When a SnSe₂-supported SnSSe layer (Se-Sn-S upward) in AbC BaC registry (stacking listed bottom to top, anions in uppercase, layers strained to a common in-plane lattice constant) is calculated with DFT (LDA) (remark: not checked against measurements), the valence band edge referenced to the upper vacuum level is -6.304 eV and the conduction band minimum relative to the top vacuum level is -5.823 eV.